Calculated properties

| crystal | case | method | remark | infrared intensity per cell, sum of the two in-plane polarizations [km/mol] |
|---|---|---|---|---|
| OH-terminated amorphous SiO$_2$ (4.1 OH nm⁻²) | band of the Si-O stretch of OH bonded to Si (mixed with the motion of the slab's own bonds; one mode per cell) at the reacting site before the step O-H* + O-Hf(OMe)3* → (O)2Hf(OMe)2* + MeOH (earlier: Hf(OMe)4 monomer binds at O-H and loses OMe as MeOH), cell covering 1.5 square nanometres | PBEsol | not checked against measurements; one small patch, and a learned potential made the glass; rough, from few k-points | 770 |